Computed values

1. BaNiCuSi [P-3m1, No. 164]: r²SCAN bare plasma frequency ωpl 4.39 eV, square root of the mean-square Fermi velocity 6.21 ×10⁵ m/s, product of resistivity and mean free path 17.3 ×10⁻¹⁶ Ω m², smallest principal plasma frequency 1.50 eV, maximum plasma frequency 5.27 eV, ρ0λ along the best axis 12.3 ×10⁻¹⁶ Ω m²
2. MgSn [C2/m, No. 12]: r²SCAN wavelength of the reflectance dip 740 nm, R_min at the reflectivity dip 64 %
3. Cs2PbCeSe4 [P2/m, No. 10]: r²SCAN non-SOC r2SCAN band gap 0.59 eV
4. La5Pd5Pt2 [C2/m, No. 12]: r²SCAN real part of the relative permittivity at 633 nm 0.36, ε″(633 nm) 15
5. C2H7IN6 [Pna21]: r²SCAN+rVV10 shifted to the HSE06 gap refractive index n (λ → ∞) 1.72, high-frequency relative permittivity 2.94, real part of the complex refractive index at 589 nm 1.75, long-wavelength Δn 0.087, 589 nm birefringence 0.095, Vd 31
6. ScZn11Si [C2/m]: r²SCAN width of the hyperbolic region 0.00 eV, mean ε2 over 800–2500 nm (interband only, no Drude term) 53
7. ZrNiAl2 [R-3m]: r²SCAN shortest Ni–Al distance 2.43 Å, shortest Zr–Al distance 2.97 Å, shortest Zr–Ni distance 3.01 Å
8. Ca12MgZn5 [Immm, No. 71]: r²SCAN mean Bader basin volume V_Bader of Ca 20.8 Å^3, mean Bader basin volume V_Bader of Mg 73.5 Å^3, mean Bader basin volume V_Bader of Zn 50.8 Å^3
9. Ti4FeIr3 [I4/mmm, No. 139]: r²SCAN electric field gradient Vzz at Ti 0.62 ×10²¹ V/m², asymmetry parameter of the electric field gradient at Ti 0.76, magnitude of the Ti quadrupole coupling constant 3.70 MHz, max. NQR freq. (Ti) 0.744 MHz, electric field gradient Vzz at Fe -1.58 ×10²¹ V/m², asymmetry parameter of the electric field gradient at Fe 0.06
10. Tl3Pb4 [I4/mmm, No. 139]: r²SCAN imaginary part of the interband dielectric function at 0.5 eV 85, imaginary part of the interband dielectric function at 0.75 eV 54, imaginary part of the interband dielectric function at 1 eV 42, imaginary part of the interband dielectric function at 1.25 eV 27, imaginary part of the interband dielectric function at 1.5 eV 26, imaginary part of the interband dielectric function at 2 eV 27
11. Ag2Sc2US6 [C2/m, No. 12]: r²SCAN heat of formation -1.52 eV atom⁻¹
12. TiWB [Cmcm]: r²SCAN average volume per atom 12.3 Å³ per atom